With r²SCAN, we obtain for wurtzite AlN co-doped with Be (8.33% of cation sites) and Sn (8.33% of cation sites) (stress-free, one quasi-random Al40Be4Sn4N48 cell, single domain) (remark: the same calculation in r2SCAN+rVV10 missed its lab check) a piezoelectric coefficient d33 of 5.7 pm/V, a piezoelectric coefficient d31 of -2.3 pm/V, a piezoelectric coefficient d15 of -2.5 pm/V and a film piezoelectric modulus d33,f under substrate clamping, along c of 4.37 pm/V. With GGA-PBEsol, we obtain for Hf-doped wurtzite AlN with Hf on 18.8% of cation sites and charge-compensating vacancies on 6.25% of cation sites (stress-free, one quasi-random Al36Hf9N48 cell, single domain) (remark: the same calculation in r2SCAN+rVV10 missed its lab check) a piezoelectric coefficient d33 of 21.7 pm/V, a piezoelectric coefficient d31 of -6.7 pm/V, a piezoelectric coefficient d15 of -3.5 pm/V and a film piezoelectric modulus d33,f under substrate clamping, along c of 14.61 pm/V. Calculations on wurtzite GaN co-doped with Be (12.5% of cation sites) and Ti (12.5% of cation sites) (stress-free, one quasi-random Ga36Be6Ti6N48 cell, single domain) with DFT-LDA (remark: the same calculation in r2SCAN+rVV10 missed its lab check) yield a piezoelectric coefficient d33 of 5.1 pm/V, a piezoelectric coefficient d31 of -2.2 pm/V, a piezoelectric coefficient d15 of -2.5 pm/V and a film piezoelectric modulus d33,f under substrate clamping, along c of 3.62 pm/V. Calculations on the polar Pca2₁ phase of ZrO2 with 6.25 cat.% Sn (stress-free, one quasi-random Zr30Sn2O64 cell, single domain, axis 1 the long one and 3 along the polarization as counted from fluorite) with DFT-LDA (remark: not checked against measurements) yield a piezoelectric coefficient d33 of -3.8 pm/V, a piezoelectric coefficient d31 of -2.0 pm/V, a piezoelectric coefficient d32 of -2.6 pm/V, a piezoelectric coefficient d15 of -2.7 pm/V, a piezoelectric coefficient d24 of 8.0 pm/V and a film piezoelectric modulus d33,f under substrate clamping, along c of -5.35 pm/V. With r2SCAN+rVV10, we obtain for Al-doped wurtzite Zn0.67Mg0.33O with Al on 12.5% of cation sites and charge-compensating vacancies on 6.25% of cation sites (stress-free, one quasi-random Zn23Mg16Al6O48 cell, single domain) (remark: this method missed its lab check) a piezoelectric coefficient d33 of 20.9 pm/V, a piezoelectric coefficient d31 of -8.5 pm/V, a piezoelectric coefficient d15 of -10.0 pm/V and a film piezoelectric modulus d33,f under substrate clamping, along c of 10.63 pm/V. Calculations on the polar Pca2₁ phase of ZrO2 with 9.38 cat.% Ce (stress-free, one quasi-random Zr29Ce3O64 cell, single domain, axis 1 the long one and 3 along the polarization as counted from fluorite) with r²SCAN (remark: not checked against measurements) yield a piezoelectric coefficient d33 of -2.4 pm/V, a piezoelectric coefficient d31 of -3.6 pm/V, a piezoelectric coefficient d32 of -2.7 pm/V, a piezoelectric coefficient d15 of -3.3 pm/V, a piezoelectric coefficient d24 of 9.2 pm/V and a film piezoelectric modulus d33,f under substrate clamping, along c of -4.34 pm/V. With r2SCAN+rVV10, we obtain for w-GaN:Sc with Sc at 50% of cation sites (stress-free, one quasi-random Ga24Sc24N48 cell, single domain) (remark: this method missed its lab check) a piezoelectric coefficient d33 of 46.6 pm/V, a piezoelectric coefficient d31 of -16.1 pm/V, a piezoelectric coefficient d15 of -2.3 pm/V and a film piezoelectric modulus d33,f under substrate clamping, along c of 18.40 pm/V. Calculations on Sc-doped wurtzite GaN with Sc on 25% of cation sites, filling adjacent (0001) planes one after another (stress-free, Ga36Sc12N48 cell, single domain) with GGA-PBEsol (remark: the same calculation in r2SCAN+rVV10 missed its lab check) yield a piezoelectric coefficient d33 of 3.8 pm/V, a piezoelectric coefficient d31 of -1.8 pm/V, a piezoelectric coefficient d15 of -7.8 pm/V and a film piezoelectric modulus d33,f under substrate clamping, along c of 2.60 pm/V. With r2SCAN+rVV10, we obtain for wurtzite GaN with Zn on 25% of the cation sites and Ti on 25% of the cation sites (stress-free, one quasi-random Ga24Zn12Ti12N48 cell, single domain) (remark: this method missed its lab check) a piezoelectric coefficient d33 of 5.6 pm/V, a piezoelectric coefficient d31 of -2.5 pm/V, a piezoelectric coefficient d15 of -2.8 pm/V and a film piezoelectric modulus d33,f under substrate clamping, along c of 3.59 pm/V. With HSE, we obtain for polar orthorhombic (Pca21) HfO2 with Sn on 3.12% of the cation sites and uncompensated vacancies on 1.56% of the O sites (stress-free, one quasi-random Hf31SnO63 cell, single domain, axis 1 the long one and 3 along the polarization as counted from fluorite) (remark: not checked against measurements) a piezoelectric coefficient d33 of -1.3 pm/V, a piezoelectric coefficient d31 of -4.2 pm/V, a piezoelectric coefficient d32 of -1.9 pm/V, a piezoelectric coefficient d15 of -4.2 pm/V, a piezoelectric coefficient d24 of 5.7 pm/V and a film piezoelectric modulus d33,f under substrate clamping, along c of -2.98 pm/V. Calculations on polar orthorhombic (Pca21) Hf0.5Zr0.5O2 with Ho on 6.25% of the cation sites and compensating vacancies on 1.56% of the O sites (stress-free, one quasi-random Hf15Zr15Ho2O63 cell, single domain, axis 1 the long one and 3 along the polarization as counted from fluorite) with r2SCAN+rVV10 (remark: not checked against measurements) yield a piezoelectric coefficient d33 of -2.4 pm/V, a piezoelectric coefficient d31 of -1.6 pm/V, a piezoelectric coefficient d32 of -2.7 pm/V, a piezoelectric coefficient d15 of -2.2 pm/V, a piezoelectric coefficient d24 of 7.5 pm/V and a film piezoelectric modulus d33,f under substrate clamping, along c of -3.82 pm/V. With GGA-PBEsol, we obtain for wurtzite GaN with Er on 41.7% of the cation sites (stress-free, one quasi-random Ga28Er20N48 cell, single domain) (remark: the same calculation in r2SCAN+rVV10 missed its lab check) a piezoelectric coefficient d33 of 22.5 pm/V, a piezoelectric coefficient d31 of -9.4 pm/V, a piezoelectric coefficient d15 of -5.2 pm/V and a film piezoelectric modulus d33,f under substrate clamping, along c of 10.50 pm/V. Calculations on w-AlN:Nd with Nd at 4.17% of cation sites (stress-free, one quasi-random Al46Nd2N48 cell, single domain) with r2SCAN+rVV10 (remark: this method missed its lab check) yield a piezoelectric coefficient d33 of 5.6 pm/V, a piezoelectric coefficient d31 of -2.3 pm/V, a piezoelectric coefficient d15 of -3.4 pm/V and a film piezoelectric modulus d33,f under substrate clamping, along c of 4.21 pm/V. Calculations on w-ZnO:Be with Be at 4.17% of cation sites (stress-free, one quasi-random Zn46Be2O48 cell, single domain) with DFT-LDA (remark: the same calculation in r2SCAN+rVV10 missed its lab check) yield a piezoelectric coefficient d33 of 10.9 pm/V, a piezoelectric coefficient d31 of -5.6 pm/V, a piezoelectric coefficient d15 of -13.2 pm/V and a film piezoelectric modulus d33,f under substrate clamping, along c of 5.26 pm/V. With HSE, we obtain for Pca2₁ Hf0.5Zr0.5O2 with Al on 3.12% and Ta on 3.12% of the cation sites (stress-free, one quasi-random Hf15Zr15AlTaO64 cell, single domain, axis 1 the long one and 3 along the polarization as counted from fluorite) (remark: not checked against measurements) a piezoelectric coefficient d33 of -1.7 pm/V, a piezoelectric coefficient d31 of -6.2 pm/V, a piezoelectric coefficient d32 of -1.7 pm/V, a piezoelectric coefficient d15 of -5.3 pm/V, a piezoelectric coefficient d24 of 7.1 pm/V and a film piezoelectric modulus d33,f under substrate clamping, along c of -3.70 pm/V. With GGA-PBEsol, we obtain for wurtzite GaN with Li on 8.33% of the cation sites and Si on 16.7% of the cation sites (stress-free, one quasi-random Ga36Si8Li4N48 cell, single domain) (remark: the same calculation in r2SCAN+rVV10 missed its lab check) a piezoelectric coefficient d33 of 2.8 pm/V, a piezoelectric coefficient d31 of -1.4 pm/V, a piezoelectric coefficient d15 of -3.1 pm/V and a film piezoelectric modulus d33,f under substrate clamping, along c of 2.16 pm/V. Calculations on wurtzite AlN with Mg on 8.33% of the cation sites and Ge on 8.33% of the cation sites (stress-free, one quasi-random Al40Mg4Ge4N48 cell, single domain) with r2SCAN+rVV10 (remark: this method missed its lab check) yield a piezoelectric coefficient d33 of 5.3 pm/V, a piezoelectric coefficient d31 of -2.2 pm/V, a piezoelectric coefficient d15 of -2.9 pm/V and a film piezoelectric modulus d33,f under substrate clamping, along c of 4.06 pm/V. Calculations on wurtzite GaN co-doped with Mg (16.7% of cation sites) and Si (16.7% of cation sites) (stress-free, one quasi-random Ga32Mg8Si8N48 cell, single domain) with HSE (remark: the same calculation in r2SCAN+rVV10 missed its lab check) yield a piezoelectric coefficient d33 of 3.3 pm/V, a piezoelectric coefficient d31 of -1.6 pm/V, a piezoelectric coefficient d15 of -3.0 pm/V and a film piezoelectric modulus d33,f under substrate clamping, along c of 2.47 pm/V. Calculations on polar orthorhombic (Pca21) HfO2 with La on 6.25% of the cation sites, compensating vacancies on 1.56% of the O sites and uncompensated vacancies on 1.56% of the O sites (stress-free, one quasi-random Hf30La2O62 cell, single domain, axis 1 the long one and 3 along the polarization as counted from fluorite) with HSE (remark: not checked against measurements) yield a piezoelectric coefficient d33 of -2.1 pm/V, a piezoelectric coefficient d31 of -4.5 pm/V, a piezoelectric coefficient d32 of -1.9 pm/V, a piezoelectric coefficient d15 of -4.9 pm/V, a piezoelectric coefficient d24 of 4.9 pm/V and a film piezoelectric modulus d33,f under substrate clamping, along c of -3.89 pm/V. Calculations on polar orthorhombic (Pca21) HfO2 with Sc on 6.25% of the cation sites, compensating vacancies on 1.56% of the O sites and uncompensated vacancies on 1.56% of the O sites (stress-free, one quasi-random Hf30Sc2O62 cell, single domain, axis 1 the long one and 3 along the polarization as counted from fluorite) with DFT-LDA (remark: not checked against measurements) yield a piezoelectric coefficient d33 of -2.8 pm/V, a piezoelectric coefficient d31 of -0.9 pm/V, a piezoelectric coefficient d32 of -1.8 pm/V, a piezoelectric coefficient d15 of -1.2 pm/V, a piezoelectric coefficient d24 of 8.4 pm/V and a film piezoelectric modulus d33,f under substrate clamping, along c of -3.69 pm/V. With DFT-LDA, we obtain for wurtzite-type Al0.75Sc0.25N doped with silicon on 2.08% of the cation sites and carbon on 2.08% of the anion sites (stress-free, one quasi-random Al35Sc12SiCN47 cell, single domain) (remark: the same calculation in r2SCAN+rVV10 missed its lab check) a piezoelectric coefficient d33 of 20.1 pm/V, a piezoelectric coefficient d31 of -7.3 pm/V, a piezoelectric coefficient d15 of -2.8 pm/V and a film piezoelectric modulus d33,f under substrate clamping, along c of 11.35 pm/V. Calculations on Hf-doped wurtzite Zn0.67Mg0.33O with Hf on 2.08% of cation sites and charge-compensating vacancies on 2.08% of cation sites (stress-free, one quasi-random Zn30Mg16HfO48 cell, single domain) with r²SCAN (remark: the same calculation in r2SCAN+rVV10 missed its lab check) yield a piezoelectric coefficient d33 of 25.9 pm/V, a piezoelectric coefficient d31 of -10.2 pm/V, a piezoelectric coefficient d15 of -9.0 pm/V and a film piezoelectric modulus d33,f under substrate clamping, along c of 11.90 pm/V. With HSE, we obtain for w-ZnO:Mg with Mg at 66.7% of cation sites (stress-free, one quasi-random Mg32Zn16O48 cell, single domain) (remark: the same calculation in r2SCAN+rVV10 missed its lab check) a piezoelectric coefficient d33 of 17.2 pm/V, a piezoelectric coefficient d31 of -7.3 pm/V, a piezoelectric coefficient d15 of -7.6 pm/V and a film piezoelectric modulus d33,f under substrate clamping, along c of 8.97 pm/V. With r²SCAN, we obtain for ZrO2:Er (Pca2₁, 6.25% cation-site substitution, 1.56% of O sites vacant for charge balance) (stress-free, one quasi-random Zr30Er2O63 cell, single domain, axis 1 the long one and 3 along the polarization as counted from fluorite) (remark: not checked against measurements) a piezoelectric coefficient d33 of -1.7 pm/V, a piezoelectric coefficient d31 of -2.6 pm/V, a piezoelectric coefficient d32 of -3.2 pm/V, a piezoelectric coefficient d15 of -3.1 pm/V, a piezoelectric coefficient d24 of 8.9 pm/V and a film piezoelectric modulus d33,f under substrate clamping, along c of -3.45 pm/V.